First-principles data

tetragonal PPbSr (P4/nmm) / HSE06 / N(E) within ~0.2 eV of E_F 0.228 states/eV per atom
hexagonal Cu3Sn (P63/mmc) / MS1 (remark: doubtful) / N(E) within ~0.2 eV of E_F 0.283 states/eV per atom
VSnS2Se2 (P-3m1) / LDA / N(E) within ~0.2 eV of E_F 0.355 states/eV per atom / spin polarisation near the Fermi level 62.89 % / largest on-site spin moment 1.089 μ_B
tetragonal GaMgPd2 (P4/mmm) / r2SCAN+rVV10 / N(E) within ~0.2 eV of E_F 0.377 states/eV per atom
tetragonal Ni2Si2Ta (I4/mmm) / OFR2 / N(E) within ~0.2 eV of E_F 0.494 states/eV per atom
BaMgPd2Cd2 (P-3m1), on the lattice of BaMgPd2Zn2 / PBEsol / N(E) within ~0.2 eV of E_F 0.377 states/eV per atom
orthorhombic AlTa7 (Cmmm) / HSE06 (remark: doubtful: the average over energy may be far from the value at the Fermi level itself, and can even change the other way) / N(E) within ~0.2 eV of E_F 0.956 states/eV per atom
TaCo5 (Cmmm) / optB88-vdW / N(E) within ~0.2 eV of E_F 1.102 states/eV per atom / spin polarisation near the Fermi level -42.72 % / largest on-site spin moment 1.219 μ_B
hexagonal B2Ir (P63/mmc) / PBEsol / N(E) within ~0.2 eV of E_F 0.391 states/eV per atom / Drude ħω_p (rms average over x, y and z) 5.928 eV / in-plane Drude plasma frequency 4.977 eV / Drude ħω_p (c-axis component) 7.476 eV / product of resistivity and electron mean free path, averaged over directions 8.369 10⁻¹⁶ Ω m² / product of resistivity and electron mean free path in the ab plane 11.72 10⁻¹⁶ Ω m²
orthorhombic CaGe (Cmcm) / PBEsol / N(E) within ~0.2 eV of E_F 0.452 states/eV per atom / mean Fermi velocity ⟨v_F⟩ 4.141 10⁵ m/s / polycrystalline shear modulus in the Voigt-Reuss-Hill approximation 36.66 GPa / E_Hill 88.66 GPa / Poisson's ratio (Hill) 0.209 / aggregate compressional wave velocity V_P 5.061 km s⁻¹
trigonal MoSe3TeTi (P3m1) / TM / N(E) within ~0.2 eV of E_F 0.348 states/eV per atom
inverse Heusler CoFe2Si, -0.75% biaxial strain in the (001) plane / r2SCAN / N(E) within ~0.2 eV of E_F 0.501 states/eV per atom / mean Fermi velocity ⟨v_F⟩ 3.921 10⁵ m/s / spin polarisation near the Fermi level -4.07 % / largest on-site spin moment 2.825 μ_B / E(ε) − E(0) 0.833 meV/atom / average in-plane stress (σ_xx + σ_yy)/2 (tensile > 0) -1.935 GPa
tetragonal GaNi3 (I4/mmm) / BLYP / N(E) within ~0.2 eV of E_F 1.228 states/eV per atom / mean Fermi velocity ⟨v_F⟩ 1.947 10⁵ m/s
TiGe (Pnma) / v2-sregTM / N(E) within ~0.2 eV of E_F 0.309 states/eV per atom
tetragonal ordered Ta1.5Nb0.5Cr (P4/mmm), on the lattice of Ta3NbMo2 / MS-PBEl / N(E) within ~0.2 eV of E_F 1.190 states/eV per atom
cubic ordered Ba0.5Sr0.25Ca0.25 (F-43m) / HISS+SOC / N(E) within ~0.2 eV of E_F 1.217 states/eV per atom